Simulation summary

1. Na4KRbH6 in C2/m, monoclinic: MACE-MPA-0 (machine-learned potential) volume 17.8 Å³/atom
2. C2MgN2S2 in P21/c: HSE06+D3(BJ) volume 17.1 Å³/atom
3. MoRu in Pmmn: PBEsol volume 14.4 Å³/atom
4. ordered InP0.75As0.25 in P3m1, trigonal, +0.8% [0001] uniaxial strain: PET-MAD-S 1.6 (machine-learned potential) volume 26.5 Å³/atom